Computed values

r2SCAN+rVV10 run on amorphous SiN (atomic ratio Si:N = 56:44, 2.440 g/cc) (remark: a learned potential made the glass) finished: E = 165.732 GPa, ⟨CN⟩ = 3.507, average distance between bonded atoms = 1.920 angstrom, per-atom formation energy = -0.688 eV atom⁻¹, calculated pressure = -6.245 GPa
r2SCAN with HSE06's shift run on amorphous lanthanum zirconium oxide (Zr/(La+Zr) = 0.21) (remark: a learned potential made the glass) finished: calculated Tauc band gap = 5.060 eV, refractive index n at λ = 633 nm = 2.077
r2SCAN+rVV10 run on amorphous AsSbTe (atomic ratio As:Sb:Te = 20:40:40) (remark: a learned potential made the glass; this method failed its lab check; its conductivities tend to be low) finished: Allen-Feldman thermal conductivity at 100 K = 0.152 W/(m K), Allen-Feldman thermal conductivity at 150 K = 0.158 W/(m K), Allen-Feldman thermal conductivity at 200 K = 0.161 W/(m K), Allen-Feldman thermal conductivity at 250 K = 0.162 W/(m K), Allen-Feldman thermal conductivity at 400 K = 0.163 W/(m K), Allen-Feldman thermal conductivity at 500 K = 0.163 W/(m K)
HSE06 run on amorphous silicon magnesium aluminum oxide (Mg/(Si+Mg+Al) = 0.33, Al/(Si+Mg+Al) = 0.14) (remark: a learned potential made the glass) finished: calculated gap with tail states = 5.342 eV
r2SCAN+rVV10 run on amorphous zinc tungsten magnesium gallium oxide (W/(Zn+W+Mg+Ga) = 0.18, Mg/(Zn+W+Mg+Ga) = 0.09, Ga/(Zn+W+Mg+Ga) = 0.07) (remark: a learned potential made the glass; this method failed its lab check; its conductivities tend to be low) finished: Allen-Feldman thermal conductivity at 600 K = 0.743 W/(m K)
r2SCAN with HSE06's shift run on amorphous bismuth gallium tellurium oxide (Bi/(Bi+Ga+Te) = 0.25, Ga/(Bi+Ga+Te) = 0.15) (remark: a learned potential made the glass) finished: calculated Tauc band gap = 3.696 eV, refractive index n at λ = 633 nm = 2.168
r2SCAN+rVV10 run on amorphous indium germanium silicon oxide (Ge/(In+Ge+Si) = 0.3, Si/(In+Ge+Si) = 0.2) (remark: a learned potential made the glass; this method failed its lab check; its conductivities tend to be low) finished: diffuson thermal conductivity (Allen-Feldman) at 300 K = 0.632 W/(m K), 300 K thermal diffusivity = 0.277 mm²/s
a learned potential run on amorphous silicon magnesium tantalum titanium oxide (Mg/(Si+Mg+Ta+Ti) = 0.25, Ta/(Si+Mg+Ta+Ti) = 0.11, Ti/(Si+Mg+Ta+Ti) = 0.09) finished: ρ = 3.162 g/cm³, number density = 71.524 atoms/nm³, average coordination number of the cations = 4.428